TiZrN2 in C2/m
functional: PBEsol
minimum nearest-neighbour distance for Ti: 2.124 Å

bronze-phase titania
functional: PBE
minimum nearest-neighbour distance for Ti: 1.777 Å